DFT results

Q: What does r²SCAN+rVV10 give for the reaction Cl* + H* → HCl(g) (recombinative desorption) at two bonded surface atoms (Ga-Cl and N-H) on otherwise adsorbate-free GaN(11-20) surface (periodic surface cell, 1.14 nm²) (remark: other bonds change too; the saddle covers only part of the step)?
A: The Bader charge of the reacting N atom at the transition state is -1.60 e, the Bader charge of the reacting Ga atom at the transition state is 1.61 e, the Bader charge of the reacting H atom at the transition state is 0.35 e and the Bader charge of the reacting Cl atom at the transition state is -0.33 e.